| Formula | System | Method | Remark | Intrinsic coercive field from the maximum slope of the switching path, forward [MV/cm] | E_c (intrinsic, max. path slope, backward) [MV/cm] |
|---|---|---|---|---|---|
| polar orthorhombic (Pca21) HfO2 with Nd on 6.25% of the cation sites and compensating vacancies on 1.56% of the O sites | stress-free, one quasi-random Hf30Nd2O63 cell, uniform polarization reversal through the tetragonal structure | PBEsol | the same calculation in r2SCAN+rVV10 missed its lab check; the tetragonal structure is distorted; real films switch at far lower fields | 17.9 | 14.7 |
| wurtzite AlN | (0001) film at +3% biaxial strain, uniform polarization reversal through the layered hexagonal structure | PBEsol | the same calculation in r2SCAN+rVV10 missed its lab check; real films switch at far lower fields | 21.5 | 21.6 |
| Mg-doped polar orthorhombic Hf0.5Zr0.5O2 (Pca2₁) with Mg on 3.12% of cation sites and charge-compensating vacancies on 1.56% of O sites | -2% biaxially strained (001) film, disorder represented by a single Zr16Hf15MgO63 SQS, concerted polarization flip, polar and spacer layers exchanging roles | r2SCAN+rVV10 | this method missed its lab check; real films switch at far lower fields | 11.8 | 10.4 |
| polar orthorhombic (Pca21) HfO2 with Al on 3.12% of the cation sites, Gd on 3.12% of the cation sites and compensating vacancies on 1.56% of the O sites | stress-free, one quasi-random Hf30AlGdO63 cell, uniform polarization reversal through the tetragonal structure | LDA | the same calculation in r2SCAN+rVV10 missed its lab check; the tetragonal structure is distorted; real films switch at far lower fields | 18.7 | 15.9 |
| wurtzite-structure GaN with 33.3% of its cation sites occupied by La | (0001)-oriented film at +1% epitaxial strain, biaxial, one Ga32La16N48 special quasirandom structure, uniform switching through the hexagonal layered (h-BN-type) phase | LDA | the same calculation in r2SCAN+rVV10 missed its lab check; real films switch at far lower fields | 35.4 | 30.2 |
| Pca21-phase Hf0.5Zr0.5O2 doped with 6.25% Gd and 3.12% Ge (cation-site basis) and containing 1.56% compensating O vacancies (O-site basis) | unstressed, one Zr15Hf14Gd2GeO63 SQS, uniform polarization inversion, polar → tetragonal → reversed polar | r2SCAN+rVV10 | this method missed its lab check; real films switch at far lower fields | 7.8 | 6.0 |
| Pca21-phase ZrO2 doped with 3.12% Gd and 3.12% Ga (cation-site basis) and containing 1.56% compensating O vacancies (O-site basis) | all stresses relaxed to zero, one SQS model Zr30GdGaO63, homogeneous (not domain-wall) switching with polar and spacer layers swapped | r2SCAN | the same calculation in r2SCAN+rVV10 missed its lab check; real films switch at far lower fields | 5.7 | 5.1 |
| Pca21-phase Hf0.5Zr0.5O2 doped with 6.25% Al and 6.25% Sc (cation-site basis) and containing 3.12% compensating O vacancies (O-site basis) | zero pressure, single Hf14Zr14Al2Sc2O62 SQS realization, uniform (no nucleation or domain walls) switching via Pbcm with through-plane O displacement past the cations | LDA | the same calculation in r2SCAN+rVV10 missed its lab check; a more distorted form of the stress-free polar phase is lower; real films switch at far lower fields | 15.9 | 15.6 |
| polar orthorhombic (Pca21) Hf0.5Zr0.5O2 | Hf16Zr16O64 SQS (one configuration), (111) film strained biaxially by +1%, collective polarization reversal, o-t-o path | r2SCAN | the same calculation in r2SCAN+rVV10 missed its lab check; real films switch at far lower fields | 13.9 | 13.7 |
| polar orthorhombic (Pca21) HfO2 | (101) film at -2% biaxial strain, uniform polarization reversal with the polar and spacer layers swapping roles | PBEsol | the same calculation in r2SCAN+rVV10 missed its lab check; real films switch at far lower fields | 11.3 | 11.3 |
| Ba-doped polar orthorhombic HfO2 (Pca2₁) with Ba on 3.12% of cation sites and charge-compensating vacancies on 1.56% of O sites | Hf31BaO63 SQS (one configuration), (001) film strained biaxially by +1%, collective polarization reversal, o-t-o path | r2SCAN+rVV10 | this method missed its lab check; the tetragonal structure is no minimum here, so the path may pass by others; real films switch at far lower fields | 13.9 | 16.4 |
| Ga-doped polar orthorhombic Hf0.5Zr0.5O2 (Pca2₁) with Ga on 6.25% of cation sites and charge-compensating vacancies on 1.56% of O sites | Hf15Zr15Ga2O63 SQS (one configuration), (111) film strained biaxially by 0%, collective polarization reversal, o-t-o path | LDA | the same calculation in r2SCAN+rVV10 missed its lab check; the tetragonal structure is distorted; real films switch at far lower fields | 7.8 | 4.6 |